Q: What does DFT (r2SCAN) give for Y3CoGa3Ge2 (P-62m)?
A: The magnitude of e²qQ/h at the Ge site is 55.9 MHz and the highest NQR transition frequency for Ge is 9.31 MHz.

Q: What does DFT (r2SCAN) give for orthorhombic YPdAu₂ (Pmmn)?
A: The B0 is 126 GPa.

Q: What does DFT (r2SCAN) give for monoclinic Na₃Hg₂F₈ (C2/m)?
A: The computed energy gap including spin-orbit interaction is 0.00 eV.

Task: estimate the DFT (r2SCAN) result for Ti3NiO (Cmcm).
Answer: wavelength of the reflectance dip 470 nm and dip reflectivity R_dip 47 %

Task: estimate the DFT (r2SCAN) result for monoclinic La₈Co₂Ni (Cm).
Answer: 3d orbital population per Ni atom (occupied states) 8.8 and centre of gravity of the occupied Ni 3d states with respect to the Fermi energy -2.23 eV

Task: estimate the DFT (r2SCAN) result for cubic Na₄Si₂₃ (Pm3̄n).
Answer: B0 84 GPa

Task: estimate the DFT (r2SCAN) result for orthorhombic Ca₆CuZn₂ (Immm).
Answer: magnetic moment 0.0 μB per atom

Q: What does DFT (r2SCAN) give for cubic Rb₆MgF₈ (Fm3̄m)?
A: The energy separation between the two highest valence bands is 0.00 eV.

Q: What does DFT (r2SCAN) give for trigonal Zr₃RuCu₂ (P3̄m1)?
A: The absorptive part of the interband relative permittivity at 0.5 eV is 82, the absorptive part of the interband relative permittivity at 0.75 eV is 51, the absorptive part of the interband relative permittivity at 1 eV is 35, the absorptive part of the interband relative permittivity at 1.25 eV is 33, the absorptive part of the interband relative permittivity at 1.5 eV is 30 and the absorptive part of the interband relative permittivity at 2 eV is 17.

Task: estimate the DFT (r2SCAN) result for cubic Ca₁₂Cu₆Al (Im3̄).
Answer: shear modulus of elasticity 12.9 GPa, modulus of elasticity in tension 33.7 GPa, Poisson's ratio 0.30, crystallographic density Dx 2.75 g/cm3, modulus of hydrostatic compression 28.5 GPa and universal anisotropy factor AU 0.03

Task: estimate the DFT (r2SCAN) result for TiRhPt6 (P4/mmm).
Answer: Ti 3d projected DOS at the Fermi level (states/eV per Ti atom) 0.46, Rh 4d projected DOS at the Fermi level (states/eV per Rh atom) 2.05 and Pt 5d projected DOS at the Fermi level (states/eV per Pt atom) 0.94

Task: estimate the DFT (r2SCAN) result for the 193Ir Mössbauer parameters of tetragonal ZrTi₃Ir₄ (P4/mmm).
Answer: isomer shift (IS) at the Ir site relative to Ir metal 1.24 mm/s

Q: What does r2SCAN+rVV10 give for tetragonal LaYSb (P4/nmm)?
A: The absorptive part of the interband relative permittivity at 3 eV is 11 and the absorptive part of the interband relative permittivity at 5 eV is 6.2.

Task: estimate the DFT (r2SCAN) result for tetragonal Hf₄Co₃Al₁₆ (P4/mmm).
Answer: Hf 5d projected DOS at the Fermi level (states/eV per Hf atom) 0.65, Co 3d projected DOS at the Fermi level (states/eV per Co atom) 0.57 and Al 3p projected DOS at the Fermi level (states/eV per Al atom) 0.13

Task: estimate the r2SCAN+rVV10 result for monoclinic CsLiYCl₅ (C2/c).
Answer: average atomic basin volume of cesium from Bader analysis 38.4 Å³, average atomic basin volume of lithium from Bader analysis 3.9 Å³, average atomic basin volume of yttrium from Bader analysis 13.9 Å³ and average atomic basin volume of chlorine from Bader analysis 36.5 Å³

Q: What does r2SCAN+U give for Ca6Co3ScO12 (C2)?
A: The B0 is 143 GPa.

Q: What does DFT (r2SCAN) give for trigonal Ba₃MgGe₂O₈ (P3̄)?
A: The Pugh's ductility index (B/G) is 1.77, the speed of sound (longitudinal) is 5.34 km/s, the vt is 3.03 km/s, the average sound velocity is 3.37 km/s, the Debye temperature θD is 407 K and the κph,min is 1.0 W/(m·K).

Task: estimate the DFT (r2SCAN) result for cubic YMgCuIn (F4̄3m).
Answer: Y 4d projected DOS at the Fermi level (states/eV per Y atom) 0.57, Cu 3d projected DOS at the Fermi level (states/eV per Cu atom) 0.067, In 5s projected DOS at the Fermi level (states/eV per In atom) 0.011 and In 5p projected DOS at the Fermi level (states/eV per In atom) 0.34

Q: What does DFT (r2SCAN) give for Ti3Ni2Pd (P4/mmm)?
A: The plasma frequency ωp is 3.33 eV, the root mean square (RMS) electron velocity on the Fermi surface is 2.76 ×10⁵ m/s, the ρ0 × λ is 13.5 ×10⁻¹⁶ Ω m², the smallest principal plasma frequency is 1.36 eV, the Drude plasma energy (maximum over directions) is 3.97 eV and the ρλ along the most favorable axis is 9.57 ×10⁻¹⁶ Ω m².

Task: estimate the r2SCAN+rVV10 result for CuPSe3 (C2/m).
Answer: EFG Vzz (Cu) -6.22 ×10²¹ V/m², quadrupole asymmetry parameter for copper 0.07, magnitude of e²qQ/h at the Cu site 33.1 MHz, highest NQR transition frequency for Cu 16.6 MHz, EFG Vzz (P) 1.42 ×10²¹ V/m² and quadrupole asymmetry parameter for phosphorus 0.26

Q: What does DFT (r2SCAN) give for monoclinic CsK₃Cd₂Sn₂ (Pm)?
A: The mean atoms-in-molecules (AIM) charge on Cs is 0.64 e, the mean atoms-in-molecules (AIM) charge on K is 0.74 e, the mean atoms-in-molecules (AIM) charge on Cd is -0.30 e and the mean atoms-in-molecules (AIM) charge on Sn is -1.13 e.

Task: estimate the DFT (r2SCAN) result for hexagonal ScPdSn (P6̄2m).
Answer: average atomic basin volume of scandium from Bader analysis 12.2 Å³, average atomic basin volume of palladium from Bader analysis 22.2 Å³ and average atomic basin volume of tin from Bader analysis 25.1 Å³

Q: What does DFT (r2SCAN) give for the 99Ru Mössbauer parameters of tetragonal Sr₂GdCu₂RuO₈ (P4/mmm)?
A: The isomer shift (IS) at the Ru site relative to Ru metal is 0.02 mm/s, the Ru quadrupole coupling constant is -0.99 mm/s, the EFG Vzz (Ru) is -12.8 ×10²¹ V/m² and the quadrupole asymmetry parameter for ruthenium is 0.00.

Q: What does DFT (r2SCAN) give for tetragonal TaFe₄Al₃ (P4/mmm)?
A: The mean atoms-in-molecules (AIM) charge on Ta is 0.92 e, the mean atoms-in-molecules (AIM) charge on Fe is -1.34 e and the mean atoms-in-molecules (AIM) charge on Al is 1.48 e.